Simulation summary

CdLi$_{2}$GeSe$_{2}$Te$_{2}$ (C2) was studied in PBEsol, where its density equals 4.734 g/cc, its nearest-neighbor distance averaged over all atoms equals 2.496 Å, its a-axis lattice constant equals 13.23 Å, its length of lattice vector b equals 5.994 Å, its lattice parameter c equals 5.974 Å and its lattice parameter β (conventional cell) equals 115.0 degrees. Within PBEsol, Ti$_{4}$SiCN$_{2}$ (Pmm2) is found to have a density of 4.249 g/cc, a nearest-neighbor distance averaged over all atoms of 2.111 Å, an a-axis lattice constant of 2.927 Å, a length of lattice vector b of 5.429 Å, a lattice parameter c of 6.384 Å and a mean distance d$_{avg}$ of the 6 nearest atoms from the Ti site of 2.297 Å. AgCu2AsO4 (Pmn21) was studied in PBEsol, where its density equals 6.312 g/cc, its nearest-neighbor distance averaged over all atoms equals 1.856 Å, its a-axis lattice constant equals 6.651 Å, its length of lattice vector b equals 5.090 Å, its lattice parameter c equals 5.811 Å and its mean distance d$_{avg}$ of the 4 nearest atoms from the O site equals 2.090 Å. CdK$_{2}$Te$_{2}$ (Ibam) was studied in r2SCAN, where its density equals 3.841 g/cc, its nearest-neighbor distance averaged over all atoms equals 3.136 Å, its a-axis lattice constant equals 7.493 Å, its length of lattice vector b equals 14.29 Å, its lattice parameter c equals 7.202 Å and its mean distance d$_{avg}$ of the 8 nearest atoms from the K site equals 3.677 Å. Ca$_{3}$Sr$_{3}$SiS$_{8}$ (R$\bar{3}$m) was studied in r2SCAN, where its density equals 2.890 g/cc, its nearest-neighbor distance averaged over all atoms equals 2.653 Å, its a-axis lattice constant equals 8.080 Å, its lattice parameter c equals 20.36 Å and its mean distance d$_{avg}$ of the 6 nearest atoms from the Si site equals 2.404 Å. Ga$_{3}$Mg$_{2}$ (R$\bar{3}$m) was studied in PBEsol, where its density equals 4.571 g/cc, its nearest-neighbor distance averaged over all atoms equals 2.796 Å, its a-axis lattice constant equals 3.153 Å, its lattice parameter c equals 32.63 Å and its mean distance d$_{avg}$ of the 12 nearest atoms from the Ga site equals 2.984 Å. Within r2SCAN, Ca2LaNbO6 (C2/m) is found to have a density of 4.742 g/cc, a nearest-neighbor distance averaged over all atoms of 2.104 Å, an a-axis lattice constant of 9.948 Å, a length of lattice vector b of 5.891 Å, a lattice parameter c of 5.798 Å and a lattice parameter β (conventional cell) of 122.8 degrees. magnesium molybdate (I4$_{1}$/amd) was studied in r2SCAN+rVV10, where its density equals 4.125 g/cc, its nearest-neighbor distance averaged over all atoms equals 1.809 Å, its a-axis lattice constant equals 6.712 Å, its lattice parameter c equals 6.585 Å and its closest interatomic contact involving molybdenum equals 1.764 Å.